Calculated properties

| Formula | Symmetry | System | Theory | Result |
|---|---|---|---|---|
| SnPBr | P41 | - | a learned potential, on slabs that it relaxed and DFT didn't | area-weighted surface energy of the Wulff shape (MLIP-relaxed slabs, no DFT relaxation) 0.23 J/m²; relative area of the predominant {hkl} family on the equilibrium crystal shape (ECS), from MLIP-optimized slabs without DFT reoptimization 63 %; flatness of the equilibrium crystal shape from slabs relaxed with a machine-learning potential rather than DFT 1; elongation of the equilibrium crystal shape from slabs relaxed with a machine-learned potential rather than DFT 2.27; Wulff shape sphericity (MLIP-relaxed slabs, no DFT relaxation) 0.82 |
| barium copper oxide BaCu2O4 | P4/mnc | - | a learned potential, on slabs that it relaxed and DFT didn't | area-weighted surface energy of the Wulff shape (MLIP-relaxed slabs, no DFT relaxation) 0.67 J/m²; relative area of the predominant {hkl} family on the equilibrium crystal shape (ECS), from MLIP-optimized slabs without DFT reoptimization 80 %; flatness of the equilibrium crystal shape from slabs relaxed with a machine-learning potential rather than DFT 1; elongation of the equilibrium crystal shape from slabs relaxed with a machine-learned potential rather than DFT 2.69; Wulff shape sphericity (MLIP-relaxed slabs, no DFT relaxation) 0.77 |
| LiMg2AlTeSe2S | R-3m | - | a learned potential, on slabs that it relaxed and DFT didn't | area-weighted surface energy of the Wulff shape (MLIP-relaxed slabs, no DFT relaxation) 0.27 J/m²; relative area of the predominant {hkl} family on the equilibrium crystal shape (ECS), from MLIP-optimized slabs without DFT reoptimization 71 %; flatness of the equilibrium crystal shape from slabs relaxed with a machine-learning potential rather than DFT 4.39; elongation of the equilibrium crystal shape from slabs relaxed with a machine-learned potential rather than DFT 1; Wulff shape sphericity (MLIP-relaxed slabs, no DFT relaxation) 0.64 |
| AlSc4N2Cl | P63/mmc | face: (0 0 1) | a learned potential, on slabs that it relaxed and DFT didn't | area-weighted surface energy of the Wulff shape (MLIP-relaxed slabs, no DFT relaxation) 0.71 J/m²; relative area of the predominant {hkl} family on the equilibrium crystal shape (ECS), from MLIP-optimized slabs without DFT reoptimization 67 %; flatness of the equilibrium crystal shape from slabs relaxed with a machine-learning potential rather than DFT 3.75; elongation of the equilibrium crystal shape from slabs relaxed with a machine-learned potential rather than DFT 1; Wulff shape sphericity (MLIP-relaxed slabs, no DFT relaxation) 0.67; proportion of the equilibrium habit covered by {001} faces, based on MLP-relaxed slabs without DFT re-relaxation 67 % |
| intermetallic Nb6Hg2Zn | I4/mmm | - | a learned potential, on slabs that it relaxed and DFT didn't | area-weighted surface energy of the Wulff shape (MLIP-relaxed slabs, no DFT relaxation) 1.74 J/m²; relative area of the predominant {hkl} family on the equilibrium crystal shape (ECS), from MLIP-optimized slabs without DFT reoptimization 41 %; flatness of the equilibrium crystal shape from slabs relaxed with a machine-learning potential rather than DFT 1.59; elongation of the equilibrium crystal shape from slabs relaxed with a machine-learned potential rather than DFT 1; Wulff shape sphericity (MLIP-relaxed slabs, no DFT relaxation) 0.88 |
| intermetallic BaCuAu | P63/mmc | - | a learned potential, on slabs that it relaxed and DFT didn't | area-weighted surface energy of the Wulff shape (MLIP-relaxed slabs, no DFT relaxation) 0.74 J/m²; relative area of the predominant {hkl} family on the equilibrium crystal shape (ECS), from MLIP-optimized slabs without DFT reoptimization 85 %; flatness of the equilibrium crystal shape from slabs relaxed with a machine-learning potential rather than DFT 1.1; elongation of the equilibrium crystal shape from slabs relaxed with a machine-learned potential rather than DFT 1; Wulff shape sphericity (MLIP-relaxed slabs, no DFT relaxation) 0.92 |
| barium titanium oxide Ba7Ti4O15 | I4/mmm | - | a learned potential, on slabs that it relaxed and DFT didn't | area-weighted surface energy of the Wulff shape (MLIP-relaxed slabs, no DFT relaxation) 0.81 J/m²; relative area of the predominant {hkl} family on the equilibrium crystal shape (ECS), from MLIP-optimized slabs without DFT reoptimization 52 %; flatness of the equilibrium crystal shape from slabs relaxed with a machine-learning potential rather than DFT 1.96; elongation of the equilibrium crystal shape from slabs relaxed with a machine-learned potential rather than DFT 1; Wulff shape sphericity (MLIP-relaxed slabs, no DFT relaxation) 0.81 |